First-principles data

Calculations on CoCu5 (Cmmm) with DFT (r2SCAN) yield a crystal density of 9.064 g/cm³, a mean nearest-neighbour distance of 2.524 Å, a length of lattice vector a of 3.609 Å, a lattice parameter b of 10.66 Å, a unit cell dimension c of 3.588 Å and a mean distance between the cobalt site and the 12 closest atoms of 2.534 Å. As measured, TlCu3S2 (C2/m) has a formation enthalpy of -159.2 kJ/mol (298 K, EMF). Calculations on TlCu3S2 (C2/m) with BEEF-vdW yield a formation energy per atom of -0.26 eV per atom. With hybrid DFT (HSE06), we obtain for SnSi7 (P-43m, cubic) a calculated band gap of 0.72 eV. Calculations on AlCdPt2In2 (P-4m2, tetragonal) (in the MgCdPt2In2 lattice) with PET-OMAD-S (machine-learned potential) (remark: without LO-TO splitting) yield a highest phonon wavenumber at q = 0 (without LO–TO splitting) of 218 cm⁻¹. Calculations on YZrBi (P4/nmm, tetragonal) with r2SCAN+rVV10 yield a mean density of states in a window of roughly ±0.2 eV centred on EF of 0.801 states/eV per atom. Calculations on InAl3Sb4 (Pmm2, orthorhombic) (under uniaxial strain of +1.6% in the [100] direction) with DFT (PBEsol) (remark: doubtful) yield a static dielectric constant κ of 14.8. With DFT (PBEsol), we obtain for WIr (P4/nmm, tetragonal) a crystal density of 20.97 g/cm³, a mean nearest-neighbour distance of 2.697 Å, a length of lattice vector a of 3.856 Å, a unit cell dimension c of 8.012 Å and a mean distance between the iridium site and the 12 closest atoms of 2.746 Å. In experiments on unstrained V2O5 (Pmmn), the band gap is 2.24 eV (single crystal). With MS1, we obtain for beta-V2O5 (P21/m) (+1.2% uniaxial strain along [100]) a calculated band gap of 1.90 eV. With M06-2X, we obtain for Cd4Zn2Se3STe2 (C2) a calculated band gap of 3.80 eV. With DFT (PBEsol), we obtain for Ag2ZnSiS4 (Pc, monoclinic) ((010) biaxial strain, ε = +1.5%) a static dielectric constant κ of 9.5. Calculations on Na2TiWN4 (I-4, tetragonal) with DFT (r2SCAN) (remark: doubtful) yield a reciprocal of the direction-averaged inverse hole effective mass of 1.599 mₑ. With optB88-vdW, we obtain for Cd3HgZn2S6 (P3m1, trigonal) a conduction-band effective mass of 0.09 mₑ.